DFT results

We ran r2SCAN on r2SCAN+rVV10 geometries on a vacuum-separated Hf0.5Zr0.5O2 (100) slab containing 6 cation planes and constructed from the antipolar orthorhombic structure (space group Pbca) (indices in the a, b, c = 10.0, 5.2, 5.1 Å setting, Hf/Zr alternating plane by plane, adsorbate-free) (remark: not checked against measurements) and found that its surface energy σ (mean of both faces) is 1.99 J/m^2, its E_rel (reference: bulk monoclinic P21/c) is 588.6 meV per cation, its parent bulk phase energy with the monoclinic (P21/c) bulk set to zero is 40.9 meV per cation and its magnitude of the vacuum potential step across the slab is 0.00 eV.

We ran r2SCAN on r2SCAN+rVV10 geometries on an unsupported 6-cation-layer HfO2 (001) slab cleaved from the tetragonal P42/nmc phase (2 adsorbed HCl per face per 25 Å² surface unit cell, indices based on a 3.6 × 3.6 × 5.2 Å unit cell) (remark: not checked against measurements) and found that its surface energy σ (mean of both faces, relative to the crystal and free HCl at 0 K) is -0.13 J/m^2, its relative energy (references: bulk monoclinic P21/c and free HCl, 0 K) is 113.9 meV per cation, its parent bulk phase energy with the monoclinic (P21/c) bulk set to zero is 147.5 meV per cation and its ΔE_ads per HCl vs. the bare slab (exothermic if negative) is -1.279 eV.